First-principles data

## clean W(110) surface, reaction Hf(NMe2)4 → C8H23HfN4* + H* (by C-H scission; Hf(NMe2)4 = tetrakis(dimethylamido)hafnium) at a full inhibitor layer of C6H6 (bound by C6H6 → C6H5* + ½ H2; 2.7 per nm²), 1.48 nm² cell
optB88-vdW//r2SCAN+rVV10 results
remark: not checked against measurements
ΔE_TS (vs. separated reactants): 0.48 eV
barrier height measured from the adsorbed state: 1.56 eV
E_TS(inhibited) − E_TS(uninhibited), each at its best site: 3.40 eV

## amorphous SiO2 with 4.1 OH per nm², reaction O-[C3H9Si]* + HfI4 → O-HfI3* + [C3H9Si]I at a full inhibitor layer of (dimethylamino)trimethylsilane (bound by SiMe3(NMe2) + H* → SiC3H9* + C2H7N; 2.8 per nm²), less one molecule per cell,, 1.45 nm² cell
optB88-vdW//r2SCAN+rVV10 results
remark: not checked against measurements; an unconfirmed saddle; one patch of a glass that a learned potential made; the slab has a lower form
ΔE_TS (vs. separated reactants): 1.40 eV
barrier height measured from the adsorbed state: 2.21 eV

## amorphous Al2O3 with 7.2 OH/nm², reaction [C4H9O3P]H* + HfCl4 → [C4H9O3P]HfCl3* + HCl at a full inhibitor layer of butylphosphonic acid (bound by BuPO3H2 + OH* → PC4H10O3* + H2O; 5.4 per nm²), 1.11 nm² cell
ωB97M-V//r2SCAN+rVV10 results
remark: not checked against measurements; from a constrained structure, not a true saddle; one patch of a glass that a learned potential made; the reference layer relaxed to a lower form; the slab has a lower form; the top may be a constrained point on the way into the layer
ΔE_TS (vs. separated reactants): 0.27 eV

## clean Ru(0001) surface, reaction HfCl4 → HfCl3* + Cl* at a full inhibitor layer of benzenethiol (bound by PhSH → C6H5* + S* + ½ H2; 1.9 per nm²), less one molecule per cell,, 1.57 nm² cell
optB88-vdW//r2SCAN+rVV10 results
remark: not checked against measurements
ΔE_TS (vs. separated reactants): -2.09 eV
barrier height measured from the adsorbed state: 0.28 eV
E_TS(inhibited) − E_TS(uninhibited), each at its best site: 0.16 eV
energy of the adsorbed products relative to the separated reactants: -2.44 eV

## amorphous Si3N4 with 4.3 NH2 and 4.3 NH per nm², reaction [C5H7O2]* + Mo(NtBu)2(NMe2)2 → NMe2* + [C5H7O2]Mo(NtBu)2(NMe2) (Mo(NtBu)2(NMe2)2 = bis(tert-butylimido)bis(dimethylamido)molybdenum) at a full inhibitor layer of acetylacetone (enol) (bound by Hacac + NH2* → C5H7O2* + NH3; 3.4 per nm²), 1.16 nm² cell
HSE06-D3(BJ)//r2SCAN+rVV10 results
remark: not checked against measurements; from a constrained structure, not a true saddle; its edge-sharing tetrahedra may be unusually reactive; one patch of a glass that a learned potential made; the slab has a lower form
ΔE_TS (vs. separated reactants): 5.03 eV